DFT (PBE) gives ZrTiO4 (zirconium titanium oxide) (I4_1/a) (remark: doubtful: it includes the strain energy of another functional's geometry) an enthalpy of mixing ΔH_mix from the P42/nmc end members ZrO2 and TiO2 of -61.69 meV/atom.